* Pb3SiC2, sheet: GGA-PBEsol (remark: doubtful) E<sub>vac</sub> − E<sub>F</sub> 4.6 eV
* BiSbSe3, I substituting for Se (next to 3 Sb) in a sheet, 1 in 21: GGA-PBEsol (remark: doubtful) E<sub>vac</sub> − E<sub>F</sub> 4.3 eV